DFT results

Compound & Symmetry & System & Theory & Remark & Ionisation energy [eV] \\
\hline
MnFrBr$_{3}$(10-10) surface & P6$_{3}$/mmc & 6.6 Å film & r2SCAN meta-GGA & not the ground state & 5.02 \\
LuLaO$_{3}$(11-20) surface & P3m1 & 3.7 Å film & HSE06 hybrid DFT & - & 5.41 \\